First-principles data

According to DFT-HSE06, interstitial P diffusion in zinc-blende aluminum arsenide (charge state +1) has a ΔE_m for three-dimensional migration of 0.79 eV.
According to DFT-r2SCAN, vacancy-mediated Sc diffusion on the Al sublattice in θ-alumina (charge state -3) (remark: this method missed its lab check) has an E_m along [0 1 0] of 2.57 eV.
At the RPA+ on HSE06's orbitals level, Mg migration by the interstitial mechanism in HfZrO4 (ordered ferroelectric, charge +2) (remark: this method missed its lab check) shows an E_m along [1 0 0] of 2.36 eV.
According to RPA+ on r²SCAN's orbitals, Ge migration by the interstitial mechanism in SiC (3C, charge +4) (remark: this method missed its lab check) has a ΔE_m for three-dimensional migration of 4.06 eV.